Computed values

Formula; System; Theory; Remark; Result
CH3CHCCHCCHCH* on Co/Si-terminated CoSi2(110); -; RPBE//rev-vdW-DF2; the same calculation in rev-vdW-DF2 missed its lab check; formation energy (against CH4(g) and H2(g)) 8.21 eV
SiCl3 adsorbed on Si-terminated NiSi2(111) precovered with 15.6 Ni per nm²; 1.15 nm² cell; r2SCAN+rVV10//rev-vdW-DF2; the same calculation in rev-vdW-DF2 missed its lab check on clean surfaces; "formation energy (against HCl(g), SiH4(g) and H2(g)) -4.39 eV; change in adsorption energy from the clean surface (positive if weaker) -0.89 eV"